Simulation summary

Pt$_2$NbS$_5$Se (space group P3m1)
functional: rVV10
C33: 38.69 GPa
C44: 19.11 GPa
Hill-averaged Poisson ratio: 0.244

In$_3$BN$_2$P$_2$ (space group P$\bar{4}$m2), -0.75% (001) biaxial strain
functional: DFT-HSE06
lowest optical phonon frequency at Γ (imaginary shown as negative): 74.78 1/cm

ordered Ga$_{0.2}$Al$_{0.8}$P (space group I$\bar{4}$), +1% (110) biaxial strain
functional: TM
E(ε) − E(0): 1.962 meV per atom
⟨σ$_∥$⟩ (tension positive): 1.550 GPa

Al3As2N (space group Cmc21)
functional: optB86b-vdW
calculated E$_g$: 1.60 eV

KBrF$_6$ (space group R$\bar{3}$m)
functional: DFT (LDA)
V/N: 13.0 Å³/atom

HfMoN (space group P4/nmm)
functional: PET-MAD-S 1.6 (machine-learned potential)
V/N: 13.2 Å³/atom

Ca$_2$AgIn intermetallic (space group P4/mmm)
functional: DFT-PBEsol
bulk elastic modulus: 40 GPa

ZrHfSbN (space group P$\bar{6}$m2)
functional: MACE-MPA-0 (machine-learned potential)
V/N: 17.1 Å³/atom

Ag$_3$SbTe$_4$ (space group C2/m)
functional: MACE-MPA-0 (machine-learned potential)
V/N: 27.4 Å³/atom

Ga$_4$N$_3$P (space group Cm)
functional: DFT-r2SCAN
Ga–neighbour distance averaged over the 4 closest atoms: 2.061 angstrom

Zr3N4 (space group C2/m)
functional: DFT-PBEsol
remark: without LO-TO splitting
highest Γ-point phonon frequency: 726 1/cm

HfZr3In2 (space group P-3m1)
functional: DFT-PBEsol
bulk elastic modulus: 110 GPa